First-principles data

Within r²SCAN with spin–orbit coupling, mobile electrons in monoclinic LaCoC2 in Cc, #9 (remark: The undoped crystal's own electrons and holes change the coefficient by 10 μV/K or more up to 10²⁰ per cm³ at 300 K, up to 10²¹ at 600 K and up to 10²¹ at 900 K, and the second set's often at heavier doping and lower temperature too. Those values hang on the gap, and on giving electrons and holes the same relaxation time. r2SCAN usually makes a gap too narrow. HSE06 gives these bands a gap of 0.31 eV) is found to have a Seebeck coefficient (1e+18 cm⁻³ doping, 600 K) of -28 uV/K, a Seebeck coefficient (1e+19 cm⁻³ doping, 600 K) of -31 uV/K, a Seebeck coefficient (1e+20 cm⁻³ doping, 600 K) of -57 uV/K and a Seebeck coefficient (1e+21 cm⁻³ doping, 600 K) of -126 uV/K.
L21 Au2TiIn was studied in r2SCAN, where its absolute value of the spin moment μS at the Ti site (SOC included) equals 0.53 μ_B.
K2Be2Si6O15 in Cmc21 was studied in r2SCAN, where its position of the strongest infrared absorption band equals 1042 cm⁻¹, its integrated intensity of the strongest infrared absorption band equals 2648 km/mol, its total IR intensity equals 18523 km/mol and its maximum polar LO phonon wavenumber equals 1252 cm⁻¹.
rhombohedral NiIn2SnO6 in R3, #146 was studied in r²SCAN+U and HSE06, where its maximum polar LO phonon wavenumber equals 656 cm⁻¹.